Calculated properties

ωB97X-D3(BJ) run on gas-phase reaction between SnCl4 and atomic H yielding SnCl3 and HCl by abstraction finished: Hirshfeld charge on the Sn in the first product = 0.51 e, H-Cl distance (new bond in the second product) = 1.28 Å, H-Cl Mayer bond order (new bond in the second product) = 0.99
HSE06 run on molecular O2 interstitial defect in amorphous InGaO (In/Ga = 1/1), at a void-edge site hosting molecular O2 (S = 1) at q = 0, neither O coordinated to a metal (remark: a learned potential made the glass; not checked against measurements, and a related check on crystals missed; one site in one model) finished: effective correlation energy U = -0.13 eV
r2SCAN+rVV10 run on H-Ge(111) surface with each top Ge atom singly terminated, etch step (*Ge)3GeH + HCl(g) → (*Ge)2GeHCl + *GeH (HCl breaking the Ge-Ge back bond), 1.25 nm² surface cell finished: zero-point correction to the activation barrier (from the adsorbed state) = -0.05 eV, zero-point correction to the transition-state energy (relative to the separated reactants) = -0.03 eV, zero-point correction to the adsorption energy before reaction = 0.02 eV, zero-point correction to the reaction energy (from the separated reactants to the product) = 0.06 eV
RPBE//rev-vdW-DF2 run on an adlayer of atomic N on Al-terminated D023-ZrAl3(110), 1.47 nm² cell (remark: not checked against measurements; the surface itself rearranges; may be far too high, as forms that rebuild the surface were set aside) finished: mean formation energy per adsorbate (8.2 per nm², against N2(g)) = -0.77 eV, mean formation energy per adsorbate (10.2 per nm², against N2(g)) = -0.77 eV
transition-state theory on ωB97M-V//PBE0-D3(BJ) run on the gas-phase reaction ZnH(OiPr) → ZnH2 + Me2CO (remark: not checked against measurements) finished: log10 of the high-pressure rate constant in s⁻¹ (200 °C) = -1.5, log10 of the high-pressure rate constant in s⁻¹ (300 °C) = 1.1, log10 of the high-pressure rate constant in s⁻¹ (400 °C) = 3.0
optB88-vdW//r2SCAN+rVV10 run on clean W(110), reaction SiH3(NiPr2) → SiH2(NiPr2)* + H* (SiH3(NiPr2) = (diisopropylamino)silane) at a full inhibitor layer of (dimethylamino)trimethylsilane (bound by SiMe3(NMe2) → SiC5H14N* + ½ H2; 2.0 per nm²), 1.48 nm² supercell (remark: not checked against measurements; an unconfirmed saddle; the inhibitors move aside, over an unknown barrier) finished: transition-state energy (relative to the separated reactants) = -1.49 eV
ωB97X-D3(BJ) run on gaseous Li(O2CH), name: (formato)lithium finished: zero-point energy = 0.659 eV, lowest harmonic wavenumber = 246 cm-1, highest harmonic wavenumber = 3014 cm-1
TASK run on vacant O site near the boundary between non-crystalline Al2O3 and non-crystalline SiO2, a-SiO2 side, 4.5 Å from interface 2, site with 2 Si nearest neighbors (remark: one site in one model; not converged with the cell's size; the same calculation in HSE06 missed its lab check) finished: transition level above valence band of amorphous Al2O3 (+2/0) = 2.34 eV
r2SCAN ΔSCF on r2SCAN+rVV10 geometries run on bare NiSi(010), in the setting Pnma, whose b is the shortest axis, C atom (in C8H13Pt; bonded to 3 C and Pt) of reacted Pt(MeCp)Me3 (split into C8H13Pt (on Si) and CH3 (on Si)), coverage 0.89 per nm² (remark: not checked against measurements; the thin slab distorts; the surface is metastable, as it has a lower form; other products may be lower; a charge-transfer final state, so the main line may lie higher) finished: core-level C 1s binding-energy shift (relative to C bonded to 3 C and Pt in gaseous Pt(MeCp)Me3, after adding the adsorbate-free surface's work function) = -0.70 eV, final-state (screening) part of the C 1s shift (relative to C bonded to 3 C and Pt in gaseous Pt(MeCp)Me3, after adding the adsorbate-free surface's work function) = -1.79 eV
transition-state theory on optB88-vdW//r2SCAN+rVV10 run on pristine TiN(100), reaction MoCp2H2 → MoH2(C5H5)* + C5H5* (MoCp2H2 = bis(cyclopentadienyl)dihydridomolybdenum) at a full inhibitor layer of acetylacetone (enol) (bound by Hacac → C5H7O2* + ½ H2; 3.4 per nm²), less one molecule per cell,, A = 1.78 nm², P = 10 Pa (remark: not checked against measurements; a structure isn't fully relaxed; from a constrained structure, not a true saddle; its electronic state is in doubt; with estimated vibrations) finished: Arrhenius activation energy of the reaction from the adsorbed state (250 °C) = 3.70 eV, log10 of the rate constant of the reaction from the adsorbed state in s⁻¹ (250 °C) = -23.3, log10 of the reaction probability per collision (250 °C) = -35.2
CCSD(T)//ωB97X-D3(BJ) run on gas-phase ion-pair formation e⁻ + AlHPh → AlPh⁺ + H⁻ + e⁻ (remark: not checked against measurements) finished: thermochemical threshold energy at 0 K = 8.91 eV
ωB97M-V//ωB97X-D3(BJ) run on gas-phase dissociative electron attachment e⁻ + GeH2(OMe2) → GeH(OMe2) + H⁻ (remark: not checked against measurements) finished: thermochemical threshold energy at 0 K = 2.24 eV
r2SCAN run on W at the (21-31) twin boundary in hcp Ru, substituting for Ru 2.4 Å from the boundary plane, one solute atom per 0.93 nm² (remark: this method missed its lab check) finished: segregation energy from a substitutional site in bulk Ru (negative if bound) = -0.14 eV
ωB97X-D3(BJ) run on intermediate in the gas-phase formation of Al(CH3)2I and AlHI2 from AlH(CH3)2 and AlI3 via ligand exchange, 2S+1 = 1, both reactant-side and product-side bonds present finished: Al-H distance (bond that the reaction forms) = 1.67 Å, Al-H Mayer bond order (bond that the reaction forms) = 0.53
LDA on r2SCAN+rVV10 geometries run on unsupported 4-cation-layer (001) slab cleaved from ferroelectric o-HfO2 (Pca21), c is the polar axis, no adsorbates, in-plane lattice allowed to relax, areas and surface polarity labels refer to the as-cut slab (remark: not checked against measurements; the film left that phase as it relaxed, and what it became depends on the search) finished: excess energy per surface area (mean of both faces, relative to the crystal) = 1.418 J/m², energy relative to the bulk monoclinic (P21/c) phase = 628.5 meV per cation, vacuum level at the polarization's positive face minus that at its negative face = 0.00 eV
rev-vdW-DF2 on r2SCAN+rVV10 geometries run on one Nb atom on free-standing monolayer h-BN with a single B vacancy whose 3 rim atoms are replaced by O (remark: not checked against measurements; assumes that the spin changes freely) finished: barrier to pass through the sheet from its deepest site = 1.69 eV
HSE06-D3(BJ)//r2SCAN+rVV10 run on amorphous Si3N4 with 4.3 NH2 and 4.3 NH per nm², reaction OctPO3H2 → C8H18O3P* + H* (by O-H scission, opening one of the surface's Si-N bonds; OctPO3H2 = octylphosphonic acid), 2.33 nm² cell (remark: not checked against measurements; its edge-sharing tetrahedra may be unusually reactive; one patch of a glass that a learned potential made; the slab has a lower form) finished: reaction energy (from the separated reactants to the adsorbed products) = -2.12 eV
rev-vdW-DF2//r2SCAN+rVV10 run on ClF3 adsorbed on fluorinated rutile TiO2(110) with 5.2 terminal and 5.2 bridging F per nm², molecular adsorption, coverage 0.87 nm⁻² (remark: not checked against measurements; depends on the slab's thickness; the surface is metastable, as it has a lower form) finished: adsorption energy (negative if bound) = -0.23 eV
transition-state theory on rev-vdW-DF2//r2SCAN+rVV10 run on (2×2) N-adatom reconstruction of GaN(0001) (otherwise H-covered), reaction CH3* + H* → CH4(g) (recombinative desorption) at an adatom and the nearest rest atom (N-CH3 and Ga-H), 1.05 nm² surface cell (remark: r2SCAN+rVV10 missed its lab check on barriers; a spin crossing wasn't calculated; its electronic state is in doubt) finished: log10 of the rate constant of crossing the barrier in s⁻¹ (700 °C) = -3.3, log10 of the rate constant of crossing the barrier in s⁻¹ (900 °C) = 0.1, log10 of the rate constant of crossing the barrier in s⁻¹ (1100 °C) = 2.4
LDA on PBEsol geometries run on IrAl in Pm-3m, randomly placed Cl atoms on Ir sites, c = 2.8/100 per lattice site, or 6% relative to Ir sites only (remark: many defects may have changed form on relaxing) finished: density of states at the Fermi level = 0.18 states/(eV atom)
PBEsol + Boltzmann transport with a constant mean free path run on CaAu4Cd2 in I4/mmm, geometry optimized at the r²SCAN level (remark: the same calculation in r2SCAN missed its lab check; a component's sign depends on the scattering that is assumed) finished: ordinary weak-field Hall coefficient at 295 K (negative if electron-like) (field along a) = -0.575 ×10⁻¹⁰ m³/C, ordinary weak-field Hall coefficient at 295 K (negative if electron-like) (field along c) = 1.43 ×10⁻¹⁰ m³/C, ordinary weak-field Hall coefficient at 295 K (negative if electron-like) (averaged over directions) = 0.092 ×10⁻¹⁰ m³/C
r2SCAN+rVV10 run on short-circuited CoSi2/o-Hf0.5Zr0.5O2/CoSi2 heterostructure (polar Pca2_1 phase, Si-terminated electrodes, all layers (001)-oriented), film: 16 cation layers of ordered alloy, electrodes: fluorite-type CoSi2 strained to film, model: abrupt and single-domain, polarization reference: cubic fluorite (remark: not checked against measurements; the electrode is strained by up to 5.1%) finished: out-of-plane zero-field polarization of the structure in the film's middle (counted from cubic fluorite) = 55.0 μC/cm², electric displacement field in the film's middle = 55.0 μC/cm², out-of-plane strain in the film's middle (relative to the bulk at the same in-plane lattice) = 0.0 %
PBE0-D3(BJ)//ωB97X-D3(BJ) run on gaseous Ni(acac)2⁺, doublet, cation of: bis(acetylacetonato)nickel (remark: a ground state's spin is unsure) finished: electronic energy of the quartet relative to the doublet = 0.16 eV
r2SCAN + T-matrix and Boltzmann transport run on beta-Ga2O3 in C2/m, niobium substitutional on gallium, Ga_oct site, charge state +2, n_def = 1 × 10²⁰ cm⁻³, scattering by free carriers not included (remark: this method missed its lab check on dopants that give free carriers; the longest shear waves are probably too slow) finished: mean phonon-defect scattering rate from the mass change alone (1 THz) = 0.0092 ns⁻¹
HSE06 run on alpha-Al2O3 in R-3c, defect pair of a vacant aluminum site and a carbon substitutional on aluminum, charge +2, spin 2, about C1 symmetry, nucleus: Al with 6 O at 1.89 to 1.94 Å, part of the defect, 3.69 Å from the atom with the most spin (remark: the ground state is unsure; the isotropic part lacks core polarization) finished: principal ²⁷Al hyperfine value (smallest in size) = 0.20 MHz, principal ²⁷Al hyperfine value (middle in size) = -0.34 MHz, principal ²⁷Al hyperfine value (largest in size) = -0.39 MHz
PBEsol on rescaled r2SCAN geometries run on RhSi in Pnma, free-standing 0.43 nm diameter [100] nanowire, 6 atoms per repeat, as Rh3Si3 (remark: not checked against measurements; partly reconstructed from the ideal cut) finished: excess energy over the bulk crystal (0 K) = 1.740 eV/atom, excess energy per nominal surface area (0 K) = 2.23 J/m²
r2SCAN run on InGaZnO4 in P2/m, vacancy of O next to interstitial H, Ga and Zn ordered in rows, charge +1, on the O site with 2 Ga at 1.88 to 2.15 Å and 2 Zn at 1.97 Å, atom: O with 2 Ga at 1.87 to 1.96 Å and 2 Zn at 2.05 to 2.20 Å, 2.6 Å from the defect finished: Bader charge of O (ground state) = -1.29 e, change in the Bader charge of O (from the perfect crystal) = 0.01 e
PBEsol on rescaled r2SCAN geometries run on Mo in Im-3m, free-standing 1.37 nm thick (111) film, 15-layer slab finished: density of states at the Fermi level = 0.759 states/(eV atom)
r2SCAN run on Pd2Al3 in P-3m1, cleavage on the (0001) plane, D513 structure, cut between atomic planes 1.50 Å apart, with Al outermost on both sides finished: rigid separation energy (at a rigid opening of 0.15 Å) = 0.085 J/m², rigid separation energy (at a rigid opening of 0.3 Å) = 0.307 J/m², rigid separation energy (at a rigid opening of 0.45 Å) = 0.597 J/m², rigid separation energy (at a rigid opening of 0.6 Å) = 0.915 J/m², rigid separation energy (at a rigid opening of 0.8 Å) = 1.338 J/m², rigid separation energy (at a rigid opening of 1.05 Å) = 1.818 J/m²
HISS run on a Ga dangling bond (backed by two As and one O) with added Cl near the interface of Al2O3 on Ga-terminated GaAs(001), 0.5 Å into the GaAs from interface 2, the lower cation-terminated (001) face of GaAs against Al2O3 (remark: one site in one model; the site was built around H, so may be tight; a lower structure may be missing; not checked against measurements) finished: passivation reaction energy (negative if exothermic) exchanging atoms with Cl2 molecules (Fermi level at mid-gap of GaAs) = -2.34 eV, passivation reaction energy (negative if exothermic) from HCl, releasing 1/2 H2 (Fermi level at mid-gap of GaAs) = -1.32 eV
transition-state theory on HSE06-D3(BJ)//r2SCAN+rVV10 run on fluorine-passivated Si(100)-2×1 surface with one fluorine atom on each dimer atom, etch step (*O)(*Si)(*SiF)SiF + HF(g) → (*Si)(*SiF)SiF2···*OH (HF adding across the Si-O back bond; O inserted in one of its back bonds), 1.18 nm² surface cell (remark: r2SCAN+rVV10 missed its lab check on barriers) finished: log10 of the rate of crossing the barrier in s⁻¹ (from the gas at 1 Torr, per free site, 25 °C) = -11.6, log10 of the rate of crossing the barrier in s⁻¹ (from the gas at 1 Torr, per free site, 250 °C) = -5.5, log10 of the rate of crossing the barrier in s⁻¹ (from the gas at 1 Torr, per free site, 600 °C) = -2.2, log10 of the rate constant of crossing the barrier in s⁻¹ (from the adsorbed state, 25 °C) = -7.4, log10 of the rate constant of crossing the barrier in s⁻¹ (from the adsorbed state, 250 °C) = 0.8, log10 of the rate constant of crossing the barrier in s⁻¹ (from the adsorbed state, 600 °C) = 5.2
r2SCAN+rVV10 run on α-cristobalite SiO2(101) with 4.9 single Si-OH groups per nm², reaction O-WF5* + H2O → O-WF4(OH)* + HF (co-reactant's ligand exchange; following O-H* + WF6 → O-WF5* + HF; the grafted W is bonded to one O of the surface), 1.63 nm² surface cell finished: lower bound on the transition state's imaginary frequency = 28 cm-1